* monolayer of SnS-type SnGeS2 whose upper sublayer holds Ge and S and whose lower sublayer holds Sn and S, relaxed from a polar initial structure: r2SCAN meta-GGA (remark: not checked against measurements) metal-ion effective charge averaged over its polar off-centering 4.0 e